Computed values

With r2SCAN, we obtain for KMnCr2S5 (space group C2/m) a net spin moment of 0.00 μ_B/atom.